r2SCAN + SOC run on BaMn2Sn2 (I4/mmm) finished: magnetic anisotropy constant = 0.62 MJ/m³, magnetic anisotropy energy = 0.26 meV per magnetic atom
r2SCAN shifted to the HSE06 gap run on K2RhS2 (Immm) finished: refractive index at 589 nm = 1.59
r2SCAN run on Sr2IrSn2 (C2/m), 193Ir Mössbauer effect finished: quadrupole splitting (Ir) = 2.62 mm/s, field gradient Vzz (Ir) = 16.9 ×10²¹ V/m², field gradient's asymmetry (Ir) = 0.10
r2SCAN + SOC run on Y3FeGa3Sn2 (P-62m) finished: magnetic anisotropy constant = 0.087 MJ/m³, magnetic anisotropy energy = 0.11 meV per magnetic atom
PBE0 run on rhombohedral lanthanum aluminate (R-3c), H_i–H_i center finished: transition level above valence band (+2/0) = 3.75 eV, transition level above valence band (0/-2) = 5.80 eV
r2SCAN with HSE06 band edges run on RhSi on CdZnTe2(001) (remark: this method failed a lab check: a barrier's change between two contacts on one III–V crystal; this method failed a lab check: a barrier's change between two nitrides or other such compounds on Si or Ge) finished: electron barrier = 0.41 eV, hole barrier = 1.07 eV
r2SCAN run on zircon scandium vanadate, Vac_O⁰ defect, O-rich regime finished: formation energy = 5.43 eV
r2SCAN run on Y2IrZn (P2_1/m) finished: lowest plasmon = 12.76 eV
r2SCAN + SOC run on Bi4GeTe6S (P-3m1) (remark: The undoped crystal's own electrons and holes change the coefficient by 10 μV/K or more up to 10¹⁹ per cm³ at 300 K, up to 10²⁰ at 600 K and up to 10²⁰ at 900 K, and the second set's often at heavier doping and lower temperature too. Those values, of which some even have their sign reversed, hang on the gap, and on giving electrons and holes the same relaxation time. r2SCAN can close a real gap. HSE06 gives these bands a gap of 0.06 eV) finished: undoped conductivity over relaxation time (300 K) = 0.52 ×10¹⁸ per Ω m s, undoped conductivity over relaxation time (600 K) = 1.8 ×10¹⁸ per Ω m s, undoped conductivity over relaxation time (900 K) = 3.6 ×10¹⁸ per Ω m s
r2SCAN run on CaAu2ZnAl (I-4m2), 197Au Mössbauer effect finished: quadrupole splitting (Au) = -1.55 mm/s, field gradient Vzz (Au) = -14.1 ×10²¹ V/m², field gradient's asymmetry (Au) = 0.51
r2SCAN with HSE06 band edges run on Sr2ZnPdO5 (Cmc21), Pd on Zn's site finished: zero phonon line (hole capture at charge 0) = 1.39 eV, relaxation energy (hole capture at charge 0) = 0.70 eV, mean phonon energy (hole capture at charge 0) = 28 meV, lower bound on the Huang Rhys factor (hole capture at charge 0) = 25.3, classical barrier to nonradiative capture (hole capture at charge 0) = 0.17 eV, emission peak if radiative (hole capture at charge 0) = 0.69 eV
HSE06 + SOC run on GaN/InxAl1−xN (x = 0.375) heterojunction, (0001) orientation, at the in-plane lattice constant of ZnO (remark: the electron barrier from the first layer into the second missed its lab check) finished: electron barrier from the first layer into the second = -0.333 eV